Simulation summary

ZrN (space group Fm-3m, #225), $\mathrm{Rh_{N}}$
functional: DFT (r2SCAN)
remark: not checked against measurements
Rh impurity formation energy, referenced to bulk Rh and N$_2$: 5.80 eV

NbB$_2$ (space group P6/mmm, #191), $\mathrm{H_{i}}$, most favorable position, H 1-fold coordinated by B, with respect to H in gaseous H$_2$
functional: PBEsol on rescaled r2SCAN geometries
remark: not checked against measurements; the real crystal is probably full of vacancies, unlike this ideal one
solution energy E$_{sol}$ excluding zero-point energy: 2.10 eV
heat of solution with the ZPE correction calculated in r2SCAN: 2.20 eV

Ta$_2$C (space group P-3m1, #164), $\mathrm{Sb_{i}}$
functional: DFT (r2SCAN)
remark: not checked against measurements; it pushes an atom of C off its site
heat of solution of Sb from bulk antimony: 8.80 eV

RuSi (space group Pm-3m, #221), Ar at a vacancy trap on the Si sublattice, Ar neighbors: 8 Ru + 6 Si, incl. vacancy formation energy, μ(Ar) from Ar(g), μ(Si) from elemental Si
functional: PBEsol on rescaled r2SCAN geometries
remark: not checked against measurements
solution energy E$_{sol}$ excluding zero-point energy: 7.31 eV
heat of solution with the ZPE correction calculated in r2SCAN: 7.36 eV

Mo$_2$C (space group Pbcn, #60), O at a vacancy trap on the Mo sublattice, O neighboring 5 Mo and 2 C, vacancy creation included, reference states: O$_2$(g) for added O, elemental molybdenum for removed Mo
functional: DFT (r2SCAN)
remark: not checked against measurements; a lower form may have been missed
solution energy E$_{sol}$ excluding zero-point energy: 0.87 eV
dissolution energy including zero-point vibrational energy: 0.90 eV

an extra Ba atom in porous organosilicate glass (SiCOH) with two methyl groups to three Si, charge 0, mean over cells' lowest sites
functional: DFT (r2SCAN)
remark: not checked against measurements; the glass is a bond-switching model
insertion energy relative to bulk Ba: -0.15 eV
solution energy referenced to the isolated Ba atom: -2.16 eV

MoSi$_2$ (space group I4/mmm, #139), F at a vacancy trap on the Mo sublattice, F coordination: 1 Si, incl. E$_f$(V_Mo) vs. elemental Mo, F source: F$_2$ gas
functional: r2SCAN+rVV10 on rescaled r2SCAN geometries
remark: not checked against measurements; vacancy energies converge slowly with the cell's size in this crystal
solution energy E$_{sol}$ excluding zero-point energy: 2.04 eV
heat of solution with the ZPE correction calculated in r2SCAN: 2.07 eV

an extra Ni atom in amorphous Al2SiO5, charge +1, Fermi level at mid-gap, mean over cells' lowest sites
functional: DD-PBE0 on r2SCAN geometries
remark: not checked against measurements; a learned potential made the glass
solution energy referenced to the isolated Ni atom: -2.93 eV